DFT results

BaNaP$_{3}$O$_{9}$ (P2$_{1}$2$_{1}$2$_{1}$, orthorhombic), Na self-interstitial (Na$_{i}$), in the growth that favours it most; r²SCAN with HSE06 band edges (remark: further charges may be stable); formation energy with Fermi level in mid gap: 0.35 eV
NiCaBa (C2/m, monoclinic); r²SCAN+rVV10; magnetisation: 0.014 T; spin polarisation at Fermi level: -20 %
SnPt$_{4}$Ni$_{3}$(114) slab (I4/mmm, tetragonal), terminated by SnPt4Ni3 over SnPt4Ni3; r2SCAN; outer atoms move out from slab middle (Pt): -0.06 Å; outer atoms move out from slab middle (Ni): -0.05 Å; outer atoms move out from slab middle (Sn): 0.21 Å
Ti$_{4}$Bi$_{2}$O$_{11}$(40-3) slab (C2/m, monoclinic), terminated by O over O and O, from the bulk band edges; r2SCAN; ionization energy: 7.39 eV